Simulation summary

r²SCAN+rVV10 gives cubic Cl₆LiRb₂Y in Fm-3m an average Bader volume of Rb of 28.8 Å³, an average Bader volume of Li of 3.5 Å³, an average Bader volume of Y of 13.4 Å³ and an average Bader volume of Cl of 32.4 Å³.
r²SCAN predicts that tetragonal Ca₄N₅Tc in I4 has an average Bader volume of Ca of 12.0 Å³, an average Bader volume of Tc of 11.2 Å³ and an average Bader volume of N of 15.8 Å³.
r²SCAN+rVV10 gives monoclinic HRbSe₃Si in C2/m an average Bader volume of Rb of 29.3 Å³, an average Bader volume of Si of 8.2 Å³, an average Bader volume of H of 4.7 Å³ and an average Bader volume of Se of 36.4 Å³.
r²SCAN predicts that tetragonal Pd₆YZn in P4/mmm has an average Bader volume of Y of 13.0 Å³, an average Bader volume of Pd of 17.1 Å³ and an average Bader volume of Zn of 11.5 Å³.
r²SCAN predicts that orthorhombic C₂Cr₂Sc in Fddd has an average Bader volume of Sc of 10.3 Å³, an average Bader volume of Cr of 9.7 Å³ and an average Bader volume of C of 13.0 Å³.
r²SCAN gives orthorhombic Ir₃Mn in Cmmm an average Bader volume of Mn of 9.4 Å³ and an average Bader volume of Ir of 15.5 Å³.
r²SCAN predicts that monoclinic CuF₆GaSr in C2 has an average Bader volume of Sr of 18.0 Å³, an average Bader volume of Cu of 13.9 Å³, an average Bader volume of Ga of 6.4 Å³ and an average Bader volume of F of 15.1 Å³.
r²SCAN predicts that cubic Fe₂NbTa in Fm-3m has an average Bader volume of Ta of 15.2 Å³, an average Bader volume of Nb of 14.2 Å³ and an average Bader volume of Fe of 14.3 Å³.
r²SCAN gives Ba2AuZn4Ga3 in P-4m2 an average Bader volume of Ba of 26.1 Å³, an average Bader volume of Au of 26.2 Å³, an average Bader volume of Zn of 18.8 Å³ and an average Bader volume of Ga of 22.6 Å³.
r²SCAN predicts that tetragonal Cu₃InPd₄ in P4/mmm has an average Bader volume of Pd of 16.3 Å³, an average Bader volume of Cu of 11.4 Å³ and an average Bader volume of In of 14.2 Å³.
r²SCAN predicts that orthorhombic Ag₃Y₂ in Fdd2 has an average Bader volume of Y of 17.6 Å³ and an average Bader volume of Ag of 26.5 Å³.
r²SCAN predicts that monoclinic Hf₂Na₂S₆Zr in C2/m has an average Bader volume of Na of 9.1 Å³, an average Bader volume of Hf of 12.6 Å³, an average Bader volume of Zr of 13.2 Å³ and an average Bader volume of S of 29.4 Å³.
r²SCAN predicts that BaBe(AsO4)F in Cc has an average Bader volume of Ba of 24.4 Å³, an average Bader volume of Be of 1.3 Å³, an average Bader volume of As of 7.4 Å³, an average Bader volume of O of 14.8 Å³ and an average Bader volume of F of 14.4 Å³.
r²SCAN gives hexagonal Mn₆Sn₆Ti in P6/mmm an average Bader volume of Ti of 13.8 Å³, an average Bader volume of Mn of 13.6 Å³ and an average Bader volume of Sn of 24.2 Å³.
r²SCAN+rVV10 gives K2HgIn2I6 in P-1 an average Bader volume of K of 23.3 Å³, an average Bader volume of Hg of 38.1 Å³, an average Bader volume of In of 25.2 Å³ and an average Bader volume of I of 54.2 Å³.
r²SCAN predicts that β-brass (CuZn) in Pm-3m has an average Bader volume of Cu of 12.7 Å³ and an average Bader volume of Zn of 12.2 Å³.
r²SCAN+rVV10 predicts that C4H16Br3CeO4 in P-1 has an average Bader volume of Ce of 18.8 Å³, an average Bader volume of H of 5.7 Å³, an average Bader volume of C of 9.2 Å³, an average Bader volume of O of 14.6 Å³ and an average Bader volume of Br of 37.4 Å³.
r²SCAN gives Y5Si3 in P63/mcm an average Bader volume of Y of 18.2 Å³ and an average Bader volume of Si of 34.3 Å³.
r²SCAN predicts that Pt6Ge2Si in P-62m has an average Bader volume of Pt of 17.5 Å³, an average Bader volume of Ge of 11.7 Å³ and an average Bader volume of Si of 8.0 Å³.
r²SCAN gives monoclinic CsK₂O₆Rb₂Re in C2/m an average Bader volume of Cs of 31.7 Å³, an average Bader volume of Rb of 24.9 Å³, an average Bader volume of K of 18.9 Å³, an average Bader volume of Re of 8.9 Å³ and an average Bader volume of O of 15.4 Å³.
r²SCAN+rVV10 predicts that C6H38B2MgN18 in R-3 has an average Bader volume of Mg of 5.0 Å³, an average Bader volume of B of 3.7 Å³, an average Bader volume of C of 4.9 Å³, an average Bader volume of N of 16.3 Å³ and an average Bader volume of H of 4.9 Å³.
r²SCAN gives monoclinic AlPt₂Sn in P2₁/m an average Bader volume of Pt of 24.0 Å³, an average Bader volume of Al of 5.9 Å³ and an average Bader volume of Sn of 18.2 Å³.
r²SCAN gives La4NiGa12 in Im-3m an average Bader volume of La of 21.6 Å³, an average Bader volume of Ni of 16.8 Å³ and an average Bader volume of Ga of 20.4 Å³.
r²SCAN gives orthorhombic AmNO₂Ta in Ama2 an average Bader volume of Am of 18.6 Å³, an average Bader volume of Ta of 9.4 Å³, an average Bader volume of O of 11.8 Å³ and an average Bader volume of N of 12.8 Å³.